DFT results

RuCoPbO6 in P312 / HSEsol / max. atomic spin moment m_s 1.739 Bohr magnetons